Calculated properties

a-SiO₂ with a surface OH coverage of 4.1 per nm², reaction [CH3O3S]* + MoO2Cl2 → Cl* + [CH3O3S]MoO2Cl at a full inhibitor layer of methanesulfonic acid (bound by MeSO3H + OH* → CH3SO3* + H2O; 3.4 per nm²), 1.45 nm² cell by HSE06-D3(BJ)//r²SCAN+rVV10 (remark: not checked against measurements; an unconfirmed saddle; one patch of a glass that a learned potential made; the slab has a lower form) => apparent activation energy relative to the separated reactants 0.91 eV, activation energy Ea referenced to the adsorbed state 1.62 eV